Computed values

LaAg$_2$AlIn [P4/mmm]; hybrid DFT (HSE06); computed E$_{gap}$ 0.00 eV
BaRuV2O8 [P-3m1], (10-10) surface plane, thickness t = 9.5 Å; hybrid DFT (HSE06) (remark: doubtful); computed E$_{gap}$ 0.92 eV
LaTiO$_3$ [C2/m]; hybrid DFT (HSE06) (remark: doubtful); computed E$_{gap}$ 0.27 eV [measured: LaTiO3 (perovskite): band gap = 0.2 eV (Mott insulator)]
InGa2P2Sb [Imm2], (010) surface, 6.2 Å film; r2SCAN+rVV10; computed E$_{gap}$ 0.00 eV
IrCo5Ni [Cm]; DFT (r2SCAN); computed E$_{gap}$ 0.00 eV
TiSSe, sheet; DFT-PBEsol; computed E$_{gap}$ 0.00 eV
MgLa3Zn4 [R-3m]; hybrid DFT (HSE06); computed E$_{gap}$ 0.00 eV
TiPtSe$_4$ [C2/m]; HSE06+D3; computed E$_{gap}$ 0.81 eV
Ca$_3$Bi$_3$As$_2$PSe$_2$S [P1]; mTASK; computed E$_{gap}$ 1.84 eV
YAlO3 [Pmc21]; hybrid DFT (HSE06); computed E$_{gap}$ 6.08 eV
Sn$_2$PbGeSeTe$_3$ [Pm]; PBE0 (remark: doubtful); computed E$_{gap}$ 1.12 eV
Cs$_2$SrPb$_2$Se$_4$ [C2/m]; HSE03; computed E$_{gap}$ 1.57 eV